Simulation summary

Crystal & Symmetry & Method & m*$_{DOS}$,e [m_0] & Electron effective mass in the lightest direction [m_0] & Heaviest principal electron mass [m_0] & Splitting between the lowest and next conduction bands at the conduction band minimum [eV] & DOS effective mass m$_{d}$* for holes [m_0] & Hole effective mass in the lightest direction [m_0] \\
\hline
NiCr2S4 & C2/m & r²SCAN+rVV10 & 1.73 & 1.00 & 2.96 & 0.34 & 1.86 & 0.60 \\
trigonal Br1 Sb1 Se1 & P3m1 & r²SCAN+rVV10 & 0.40 & 0.29 & 0.90 & 1.02 & 2.00 & 0.61 \\
BiOAt & Pnma & r²SCAN+rVV10 & 0.69 & 0.28 & 0.59 & 0.02 & 1.28 & 0.24 \\
Pb2HfO4 & P21/c & r²SCAN & 1.33 & 0.39 & 2.76 & 0.55 & 2.62 & 0.87 \\
Ba2LuSbO6 & Fm-3m & r²SCAN & 0.37 & 0.38 & 0.38 & 0.97 & 9.02 & 2.73 \\
orthorhombic ordered SnSe$_{0.5}$S$_{0.5}$ & Pmn2$_{1}$ & r²SCAN & 0.40 & 0.15 & 0.46 & 0.80 & 1.16 & 0.16 \\
monoclinic Li2 O3 Pb1 & C2/c & r²SCAN & 0.368 & 0.332 & 0.413 & 3.90 & 3.33 & 0.949 \\
monoclinic Bi2 Cs1 S4 Tl1 & P2/m & r²SCAN & 0.34 & 0.21 & 0.51 & 0.69 & 0.56 & 0.49 \\
monoclinic Ca1 I4 Sn1 & P2$_{1}$/m & r²SCAN+rVV10 & 2.34 & 0.30 & 12.58 & 0.53 & 4.95 & 2.45 \\
CdI2-type MnI$_{2}$ & - & r²SCAN+rVV10 & 4.58 & 1.73 & 18.87 & 0.04 & 5.15 & 1.61 \\
NbS$_{3}$-I & P$\bar{1}$ & r²SCAN+rVV10 & 1.21 & 0.31 & 3.77 & 0.21 & 5.50 & 1.41 \\
cubic Ag1 Br6 Cs2 P1 & Fm$\bar{3}$m & r²SCAN+rVV10 & 0.64 & 0.26 & 0.26 & 2.60 & 1.02 & 0.35 \\